r2SCAN ΔSCF gives a defect pair of a substitutional beryllium dopant and a substitutional nitrogen dopant in diamond (carbon) (charge -1, atom: Be with 3 C at 1.64 Å and 1 N at 1.65 Å, part of the defect) (remark: such values missed their lab check, which had only other elements; one k-point can split like atoms by about 0.3 eV; functionals differ on Be's initial-state shifts) an initial-state contribution to the Be 1s core-level shift relative to substitutional Be on the C site in charge state -2 of 1.83 eV and a Be 1s XPS shift due to final-state effects (referenced to beryllium substituting for carbon in the -2 charge state) of 0.15 eV.